Computed values

Calculations on Mg₃Cd₄HgTe₈ (magnesium cadmium mercury telluride) in Pm, #6 with GLLB-SC yield a hole effective mass m_h* harmonically averaged over directions of 0.300 mₑ. Calculations on zirconium silicate in Cmmm, #65 (using the ZrGeO₄ cell parameters) with GGA-PBEsol yield a hole effective mass m_h* harmonically averaged over directions of 1.754 mₑ. With revPBE, we obtain for MoSeTe in P-6m2, #187 (remark: doubtful) a hole effective mass m_h* harmonically averaged over directions of 1.021 mₑ. With revTPSS, we obtain for ScInN₂ (scandium indium nitride) in Cm, #8 (remark: doubtful) a hole effective mass m_h* harmonically averaged over directions of 0.547 mₑ. With r²SCAN, we obtain for Na₂CoSnO₄ (sodium cobalt tin oxide) in C2/m, #12 (biaxial ε_∥ = -2%, (001) plane) (remark: doubtful) a hole effective mass m_h* harmonically averaged over directions of 5.476 mₑ. With PBE+U, we obtain for TiGeO₄ in F-43m, #216 (using the SiGeO₄ cell parameters) (remark: doubtful) a hole effective mass m_h* harmonically averaged over directions of 2.323 mₑ. With GGA-PBE, we obtain for InSi₂TaO₈ in I-4m2, #119 a hole effective mass m_h* harmonically averaged over directions of 2.495 mₑ. With GLLB-SC, we obtain for ZrGeSi₂O₈ in C2, #5 (biaxial ε_∥ = -3%, (100) plane) a hole effective mass m_h* harmonically averaged over directions of 3.475 mₑ. Calculations on an ultrathin sheet of CdInAlO₄ (cadmium indium aluminum oxide) with PBE+D3(BJ) (remark: doubtful: the gap is so narrow that the bands may be inverted) yield a hole effective mass m_h* harmonically averaged over directions of 0.590 mₑ. Calculations on LuScTa₂O₈ (lutetium scandium tantalum oxide) in P2, #3 with GGA-PBE (remark: doubtful) yield a hole effective mass m_h* harmonically averaged over directions of 2.551 mₑ. Calculations on In2ScAlN4 in R3m with GGA-PBE (remark: doubtful) yield a hole effective mass m_h* harmonically averaged over directions of 0.602 mₑ. With GGA-PBEsol, we obtain for In₂GaAl₂Sb₅ (indium gallium aluminum antimonide) in Cm, #8 a hole effective mass m_h* harmonically averaged over directions of 0.062 mₑ. With GGA-PBEsol, we obtain for alpha-rhodium(III) oxide ((0001) biaxial strain, ε_∥ = +3%, ε_⊥ = 0) a hole effective mass m_h* harmonically averaged over directions of 1.928 mₑ, a strain-induced change in total energy of 32.30 meV atom⁻¹ and a mean in-plane normal stress in the tension-positive convention of 15.28 GPa. With LDA, we obtain for Zn₄Ta₂O₉ (zinc tantalum oxide) in P-3c1, #165 a hole effective mass m_h* harmonically averaged over directions of 1.461 mₑ. Calculations on LaGaO3 in Imma (-1.5% uniaxial strain along [001]) with GGA-PBE yield a hole effective mass m_h* harmonically averaged over directions of 1.488 mₑ, a strain-induced change in total energy of 2.159 meV atom⁻¹ and a σ_uniaxial (tensile > 0) of -3.627 GPa. Calculations on In₂Al₃AsSb₄ in Imm2, #44 (using the Ga₂Al₃AsSb₄ cell parameters) with GGA-PBE yield a hole effective mass m_h* harmonically averaged over directions of 0.136 mₑ.